{"compound": "180° DW on (010) in o-ZrO₂ (Pca21)", "system": "with the tetragonal pattern reversed and the polar layers shifted by half a cell, strained across the polar axis by 0% along a and +3% along b", "method": "r²SCAN", "remark": "not checked against measurements; the cell's two walls may interact", "domain-wall energy [mJ/m²]": 217.6}